At the strained cells' stresses (r2SCAN+rVV10) level, sulvanite-type Cu3VTe4 (temperature: 900, carriers: electrons, doping: 19) shows a longitudinal elastic modulus (AMSET input) of 67 GPa.

According to strained cells' stresses (r2SCAN+rVV10), CdGaSbTe in Pca21 (temperature: 600, bands: hse06, carriers: holes, doping: 19) has a longitudinal elastic modulus (AMSET input) of 76 GPa.